Calculated properties

* amorphous InGaZnO4 (bare surface), etch step NF3(g) → F (on 2 Zn) + NF2 (on 1 O) (NF3 breaking its N-F bond), in-plane cell area of 1.16 nm²: transition-state theory on HSE06-D3(BJ)//r²SCAN+rVV10 (remark: not checked against measurements; one patch of a glass that a learned potential made) log₁₀ of the barrier-crossing rate (s⁻¹ per free site) from the gas phase at 25 °C and 1 Torr -2.7, log₁₀ of the barrier-crossing rate (s⁻¹ per free site) from the gas phase at 250 °C and 1 Torr -0.7, log₁₀ of the barrier-crossing rate (s⁻¹ per free site) from the gas phase at 600 °C and 1 Torr 0.5, log10 of the rate constant in s⁻¹ for reaction from the adsorbed state at 25 °C 2.9, log10 of the rate constant in s⁻¹ for reaction from the adsorbed state at 250 °C 7.0, log10 of the rate constant in s⁻¹ for reaction from the adsorbed state at 600 °C 9.2
* rhombohedral LaAlO3 [R-3c], Hf on Al's site next to a vacancy of Al, charge -2, atom: O with 1 Hf at 1.96 Å and 4 La at 2.36 to 2.96 Å, 1.9 Å from the defect: PBEsol ΔSCF on r²SCAN geometries (remark: such values missed their lab check) O 1s BE shift vs. pristine crystal -0.78 eV
* SiH2 adsorbed on Si-terminated Mo3Si(110) with 14.8 × 10¹⁴ atoms/cm² of predeposited Si, A = 1.35 nm²: rev-vdW-DF2 (remark: this method missed its lab check on clean surfaces; the surface itself rearranges; an adsorbed state may be short-lived; the layer has a lower arrangement that the search missed) formation energy with SiH4(g) and H2(g) as reference states -0.66 eV, adsorption energy difference from the bare surface (positive if weaker) 0.34 eV
* amorphous Ga-Zn-O with Ga:Zn = 5:1, Ga atom (bonded to 4 O; to 5 O without the defect; 2.13 Å from the defect) at an O vacancy holding one H (charge +1; as H on metal; the missing O was bonded to 3 Ga; nearest metals Ga at 1.9 Å, Ga at 2.0 Å, Ga at 2.1 Å, Ga at 3.0 Å and Ga at 3.5 Å): LAK on r²SCAN geometries (remark: such values missed their lab check; a learned potential made the glass) nuclear quadrupole coupling constant C_Q of ⁷¹Ga -22.1 MHz
* TS2 for aqueous Ge–Si hydrolysis of Ge(SiH3)(OH)F-SiH3 (SiGe cluster model) by H2O, 3 further explicit waters, in pure water, associative path; at this point: Ge-Si breaks: B3LYP-D4/C-PCM r(Ge–Si_leaving) 3.641 angstrom, imaginary frequency magnitude 45 cm⁻¹
* Si dangling bond with two Si and one O back bonds near the Si(001)/SiO2 interface, 1.2 Å into the Si from interface 1, total charge +1, reaction: Si-H + H in a bond of the channel → bare Si + H2: HISS (remark: one path at one site in one model; the same calculation in HSE06 missed its lab check) reverse barrier 0.83 eV
* wurtzite AlN [P63mc], Ge on Al's site next to Si on Al's site, charge +1, spin 1/2, about Cs symmetry, nucleus: N with 3 Al at 1.90 to 1.91 Å and 1 Ge at 1.93 Å, 1.93 Å from the atom with the most spin, mean of 2 alike: r²SCAN on HSE06 geometries (remark: this charge is never the stable one; in a test radical the isotropic part was over 25% off the all-electron value) ¹⁴N isotropic hyperfine coupling constant 30.2 MHz, ¹⁴N anisotropic hyperfine constant b (A∥ = a + 2b) 2.68 MHz
* substitutional Ti on the Si sublattice at the Σ3 (112)[1-10] symmetric tilt boundary in fluorite CoSi2, 2.89 at/nm² of solute: LAK + Landauer transport (remark: the same calculation in r2SCAN missed its lab check on pure metals' clean boundaries; may not be converged) additional specific resistance due to the solute -0.030 fΩ m², ASR (area-specific resistance) 1.77 fΩ m², mean electron reflectivity 58.8 %, Landauer conductance per unit area 0.3323 ×10¹⁵ S/m²
* gas-phase ion-pair formation e⁻ + SeH(NEt2) → Se(NEt2)⁺ + H⁻ + e⁻: CCSD(T)//ωB97X-D3(BJ) (remark: not checked against measurements) thermodynamic energy threshold E_thr at 0 K 9.40 eV
* the aqueous cleavage of the Si-Si bond of SiH2-Si on an edge of a ten-atom cage cut from silicon and capped with H, as on a (100) face (a cluster model of silicon) by water (helped by H3PO4), 3 further explicit waters, etchant at 1 mol/L, an alternative to the lowest path found, direct path with no adduct: PBE0-D3(BJ)/SMD//B3LYP-D4 (remark: this method missed its lab check) overall free-energy barrier ΔG‡ (25 °C, largest climb from the reactants or any earlier minimum) 133.3 kJ mol⁻¹
* hydroxylated rutile-phase SnO2(110) with 4.7 on-top OH and 4.7 bridging OH per square nanometre, O atom (in HO2; bonded to H and O; accepting an H bond from O, donating an H bond to O) of the adsorbed product of the step OH* + H2O2 → OOH* + H2O, surface coverage 0.78 nm⁻²: r²SCAN+rVV10 (remark: the product may have lower forms) O–H bond length 0.99 angstrom, d(O–O) 1.45 angstrom, acceptor···H separation in the H bond accepted from O–H 1.63 angstrom, H-to-acceptor separation in the H bond donated to oxygen 1.80 angstrom, height h above the top non-H atom of the adsorbate-free slab 0.7 angstrom
* 4H-SiC [P63mc], B on C's site next to vanadium (V, which isn't a vacancy) on Si's site, 4H polytype, charge -1, spin 1/2, on the quasi-cubic site of C and the quasi-cubic site of Si, about Cs symmetry, nucleus: B with 3 Si at 1.92 to 1.93 Å and 1 V at 2.00 Å, part of the defect, 2.0 Å from the atom with the most spin: PBEsol on HSE06 geometries (remark: a mean over unlike nuclei or directions; sensitive to the k-mesh) isotropic ¹¹B hyperfine coupling constant -15.1 MHz, ¹¹B anisotropic hyperfine constant b (A∥ = a + 2b) 1.84 MHz, nuclear quadrupole coupling constant of ¹¹B 0.18 MHz, N↑ − N↓ in the atom's Voronoi cell -0.017 electrons
* amorphous SiOCN (hydrogen content 11 at.%, cell composition Si40O40N18C10H14), reaction Si-N + HBr → Si-Br + H-N of one molecule with one Si-N bond, at one 1.78 Å bond picked as typical, with the attacked Si bonded to 1 O, 2 N and 1 C, and the leaving N to 3 Si at angles of 109° and 126° to the bond, before the molecule comes: r²SCAN+rVV10 (remark: the glass is a bond-switching model) net atomic charge on the attacked Si (Bader) 3.05 e, net Bader charge on the departing N -2.29 e
* the aqueous oxidation of the Al-As bond of Al(OH)2(H2O)-AsH2 (a cluster model of AlAs) by H2O2, 3 further explicit waters, etchant at 1 mol/L, multistep oxidation: B3LYP-D4/C-PCM (remark: this method missed its lab check; the metal has fewer neighbors than in many solids, so may react far more easily than its film; the metal may hold too few waters; ωB97M-V's barriers on metals are below measured ones) increase in Gibbs energy at 25 °C across the pair of points setting the barrier in ωB97M-V 44.4 kJ mol⁻¹
* additional Cl atom in a-Ta4N, averaged over the simulated samples: r²SCAN on a learned potential's geometries (remark: a learned potential made the glass; too high, as those sites weren't relaxed in DFT) median excess energy of the other sites over the most stable one 2.88 eV
* Si0.5Ge0.5(100)-(2×1), with one H on each dimer atom, etch step (*Si)SiH3 → *SiH + SiH2(g) (SiH2 leaving; once the site has reacted with 2 H2), at the Si that starts bonded to H at 1.48, H at 1.48, H at 1.49 and Si at 2.35 Å, whose 1.48 Å bond breaks, whose 2.35 Å bond breaks, 1.22 nm² cell: r²SCAN+rVV10 (remark: one random arrangement of the alloy; the saddle covers only part of the step) out-of-plane dipole change per cell at the transition state (relative to the surface before reaction, positive outwards) 0.00 e Å, Hirshfeld (stockholder) charge of the reacting hydrogen atom in the activated complex -0.04 e
* Si44O66 model of amorphous SiOₓ with x = 1.5, one He atom, guest in the most stable position of one cell, its centre 3.01 Å from the nearest atom of the empty glass, nearest guest–host pair He–O at 3.02 Å: r²SCAN+rVV10 (remark: not checked against measurements; the glass is a bond-switching model) E(host + dissolved gas) − E(host) − E(free gas) -0.05 eV, zero-point correction to the dissolution energy 0.01 eV
* hafnium zirconate [No. 65], phosphorus interstitial, Δμi = 0 for all elements, relative to the elemental phases: HSE06 (remark: a lower state may be missing; an unsure finite-size correction; not checked against measurements) ΔHf (EF = E_VBM + Eg/2) 0.99 eV
* wurtzite GaN [P63mc], Ca on Ga's site next to interstitial F, charge -2, atom: F with 5 Ga at 1.99 to 2.59 Å, 1 Ca at 2.08 Å and 6 N at 2.33 to 2.56 Å, part of the defect: HSE06 ΔSCF on r²SCAN geometries (remark: such values missed their lab check, which had only other elements) F 1s XPS chemical shift vs. F on the N site (q = +2) -4.29 eV
* W(CO)6 on the bare InP(110) surface, undissociated, 0.68 molecules/nm²: HSE06-D3//r²SCAN+rVV10 (remark: the same calculation in r2SCAN+rVV10 missed its lab check) E_ads (negative for stable adsorption) -0.80 eV
* cubic zinc monoselenide, carbon substituting for selenium, q = -2, without phonon-carrier scattering: PBEsol (partly with r²SCAN force constants) + T-matrix and Boltzmann transport (remark: the same calculation in r2SCAN missed its lab check on dopants that give free carriers; the defect's scattering is probably a little low) phonon thermal conductivity at room temperature and a defect density of 1 × 10¹⁷ cm⁻³ 18.1 W/mK, κ_lat(300 K) at a defect concentration of 1×10¹⁸ cm⁻³ 18.1 W/mK, κph (T = 300 K, n_def = 1 × 10¹⁹ cm⁻³) 17.5 W/mK, 300 K lattice thermal conductivity at a defect density of 1E20 cm-3 14.4 W/mK, phonon heat conductivity for 1 × 10²¹ defects per cubic centimeter at room temperature 7.64 W/mK
* the reaction Ir(EtCp)(chd)* → Ir(EtCp)* + chd* on Ir(211) precovered with 5.5 H per nm², 1.82 nm² cell, chd: 1,3-cyclohexadiene: rev-vdW-DF2 (remark: DFT didn't follow the whole path; the saddle is mainly another motion than the bond's breaking) Ir-C bond length in the transition state (breaking bond) 3.56 angstrom, magnitude of the TS imaginary frequency with the slab atoms held fixed 151 cm⁻¹, net Bader charge on the adsorbate in the activated complex -0.24 e, E_ZPE(TS) − E_ZPE(IS) -0.14 eV
* P21/c Hf0.25Zr0.75O2 with 6.25% of the cations replaced by Si, zero stress, one Zr23Hf7Si2O64 special quasirandom structure (SQS): HSE06 orientationally averaged static dielectric constant, clamped cell 18.0, ε_min^S (static, smallest principal value) 15.6, middle eigenvalue of the static dielectric tensor at fixed strain 18.3, largest principal static dielectric constant at fixed strain 20.2
* ClF3 on the chlorinated (-111) surface of monoclinic HfO2, carrying 2.3 terminal and 6.9 bridging Cl per nm², undissociated, 0.76 molecules/nm²: HSE06-D3//r²SCAN+rVV10 (remark: not checked against measurements; partly dissociated, with a bond stretched by over 18%; at best metastable, as a reacted form is lower in r2SCAN+rVV10) E_ads (negative for stable adsorption) -0.46 eV